Ge₄SiSn₃ (space group P4̄3m, no. 215), (001)-plane biaxial strain: +1.6%, cell clamped out of plane by GFN1-xTB (tight binding) → energy relative to the unstrained cell 6.206 meV/atom, mean in-plane stress, positive in tension 2.230 GPa
Cd₂MgSe₃ (space group P3m1, no. 156), uniaxial strain ε = +1.5% along [11̄00] by PET-OMAD-S (machine-learned potential) → energy relative to the unstrained cell 0.763 meV/atom, uniaxial stress, positive in tension 0.601 GPa
HfO₄W (space group Cmmm, no. 65), uniaxial strain ε = -3% along [001] by LAK → density of states within about 0.2 eV of the Fermi level 0.629 states/eV per atom
BiCuH₄ (space group Cmmm, no. 65) by SevenNet-l3i5 (machine-learned potential) (remark: doubtful: it relaxed to a cell whose proportions differ from the given one's by over 8%; without LO-TO splitting) → highest zone-center phonon frequency 1516 cm-1
AgCu₂In (space group F4̄3m, no. 216) by MACE-MPA-0 (machine-learned potential) → volume 16.0 Å³/atom
Ge₂Pd₃ (space group P6̄m2, no. 187) by GGA-PBEsol → density 9.559 g/cm³, mean distance to the nearest neighbour 2.544 Å, lattice constant a 4.127 Å, lattice constant c 5.471 Å, mean distance from the Pd site to its 11 nearest neighbours 2.723 Å
KLiO₆Ta₂ (space group R3, no. 146), uniaxial strain ε = +2% along [0001] by GGA-PBE (remark: doubtful) → hole mass (harmonic mean over directions) 1.789 m_e
chalcopyrite zinc tin phosphide by r²SCAN → calculated smallest direct gap 1.299 eV; vs measured: band gap 1.66 eV
AuCoZn₃ (space group P3m1, no. 156) by MACE-MPA-0 (machine-learned potential) → bulk modulus 96 GPa
SnGeSi10 (space group Cm), -3% biaxial strain in the (100) plane by HSE06@PBE → calculated smallest direct gap 1.291 eV
YIr2Si2 (space group I4/mmm), at 3 GPa by DFT-LDA → density of states within about 0.2 eV of the Fermi level 0.339 states/eV per atom
B6N5P (space group P-6m2) by GFN1-xTB (tight binding) → bulk modulus 119 GPa
Fe₃LaSn₂ (space group P6/mmm, no. 191) by GGA-PBE → density 7.718 g/cm³, mean distance to the nearest neighbour 2.771 Å, lattice constant a 5.647 Å, lattice constant c 4.237 Å, mean distance from the Fe site to its 8 nearest neighbours 2.748 Å
O₆ReW (space group P4/mmm, no. 123), uniaxial strain ∥ [001]: +3%, transverse dimensions constant by GGA-PBEsol → density of states within about 0.2 eV of the Fermi level 0.174 states/eV per atom, energy relative to the unstrained cell 21.70 meV/atom, uniaxial stress, positive in tension 16.75 GPa
BeGeP₂ (space group P3m1, no. 156) by PBE+D3(BJ) (remark: doubtful: so small a gap may close between the k-points) → calculated band gap 0.06 eV
ReSe₃TeW (space group P3m1, no. 156) by rSCAN (remark: doubtful: it includes the strain energy of another functional's geometry) → formation energy -0.23 eV/atom